First-principles data

formula, space group, system, method, remark, substitution energy E_sub [eV]
Mo2STe3, P3m1, "P substituting for S, 1 in 4", rev-vdW-DF2, -, 1.19
ordered AlP0.5As0.5, "P-4m2, tetragonal", "Ge_P center, 1 in 8", SevenNet-0 (machine-learned potential), -, 1.42
ordered Ga0.5Al0.5As, "P2/m, monoclinic", "Si_As center (next to 1 Al, 1 As and 2 Ga), 1 in 16", DFT-PBE, doubtful: it includes the strain energy of another functional's geometry, 1.05
eta2-CuAl, "C2/m, monoclinic", "Fe_Al center (next to 5 Al and 6 Cu), 1 in 15", DFT-r2SCAN, doubtful: it includes the strain energy of another functional's geometry, 1.17
In2AlAs3, I-4m2, "Hg substituting for Al, 1 in 5", DFT-PBE, -, 1.57
ordered TiSi0.875Ge0.125, "P2/m, monoclinic", "Al_Si center (site 5 of 5), 1 in 14", r2SCAN+D3(BJ), doubtful: it includes the strain energy of another functional's geometry, 0.07
ordered Hf0.5Zr0.5N, "P4/nmm, tetragonal", "Cl_N center (next to 5 Hf and 1 Zr), 1 in 16", DFT-PBEsol, -, 4.78
MgO, Fm-3m, "P substituting for O, 1 in 16", r2SCAN+D4, -, 10.29
monoclinic WZnO4, -, "N_O center (2-fold site), 1 in 16", r2SCAN+rVV10, doubtful: it includes the strain energy of another functional's geometry, 4.92
Mg2Cd4Se3Te3, P3m1, "Ga substituting for Cd (site 2 of 4), 1 in 12", vdW-DF-cx, doubtful: it includes the strain energy of another functional's geometry, 0.79
MoP, "P3m1, trigonal", "As_P center, under -0.8% of biaxial strain in the (0001) plane, 1 in 18", DFT-PBE, -, 1.08
GeSi2C2Sn, "P3m1, trigonal", "N_C center (next to 3 Si and 1 Sn), 1 in 8", r2SCAN+D3(BJ), doubtful: it includes the strain energy of another functional's geometry, -0.71
ZnGaInO4, "R3m, rhombohedral", "Sn_Ga center, 1 in 4", PET-OMat-S (machine-learned potential), -, 1.74
W2SSeTe2, "P3m1, trigonal", "Sb_Te center (site 1 of 2), 1 in 8", LAK, doubtful: it includes the strain energy of another functional's geometry, 0.95
γ-InSe, R3m, "Cd substituting for In (site 1 of 2), 1 in 14", DFT (LDA), doubtful: it includes the strain energy of another functional's geometry, 0.67
ordered Sc0.5In0.5N, "P4/mmm, tetragonal", "Cd_In center, 1 in 8", DFT-PBE, doubtful: it includes the strain energy of another functional's geometry, 1.17
TiGeSi, "F222, orthorhombic", "Al_Ge center, 1 in 12", DFT (LDA), doubtful: it includes the strain energy of another functional's geometry, 0.08
ordered Ge0.25Si0.75O2, "Cmmm, orthorhombic", "Ag_Si center (site 2 of 2), 1 in 6", DFT (LDA), doubtful: it includes the strain energy of another functional's geometry, 10.62
ordered Sn0.125Ge0.875, "Amm2, orthorhombic", "Tl_Sn center, 1 in 4", DFT-r2SCAN, -, 1.08
ordered GaSe0.75S0.25, -, "Ge_Ga center (site 4 of 4) in a sheet, 1 in 16", SCAN, doubtful: it includes the strain energy of another functional's geometry, 1.90
Ta2HfC3, "I4/mmm, tetragonal", "O_C center (next to 4 Hf and 2 Ta), 1 in 15", MACE-MPA-0 (machine-learned potential), -, -2.85
layered hexagonal AlN, -, "C_N center, 1 in 24", SevenNet-l3i5 (machine-learned potential), -, 3.38
SnZrSe4, "P2/m, monoclinic", "Bi_Se center (next to 2 Sn and 1 Zr), 1 in 16", PBE+D3(BJ), -, 1.02
PtHfS2Te2, "Pm, monoclinic", "Cl_S center (next to 1 Hf and 2 Pt), 1 in 8", optB88-vdW, doubtful: it includes the strain energy of another functional's geometry, -0.39